DFT results

We ran r2SCAN+rVV10 on a free-standing (101) slab of polar orthorhombic (Pca21) Hf0.5Zr0.5O2 with 8 cation layers (polar axis c, Hf and Zr in alternate planes, 1×2 cell, with 3 × (OH⁻ added on the positive face and H⁺ added on the negative face) per 74 Å² cell) (remark: not checked against measurements) and found that its change from the bulk in the spacing between cation layers 7 and 8 (counted from the polarization's positive face) is -7.4 %.